Computed values

Formula, Case, Theory, Remark, Vertical position of F above the clean surface's outermost atoms [Å], d_min(F–Ni) [Å], d_min(F–Si) [Å], Minimum separation between this F and the remaining F adatoms [Å], net Bader charge of F [e]
the transition state for diffusion of F into the Ni-terminated δ-Ni2Si(100) surface, "axes b < a < c, the most weakly bound atom of an adsorbed layer of 5.7 F atoms/nm² (3 per cell), with the others left on the surface, between its most stable site on the surface and that up to 2.15 Å deep", rev-vdW-DF2, the saddle leads to a state with another adatom moved, -1.40, 2.09, 2.23, 3.79, -0.75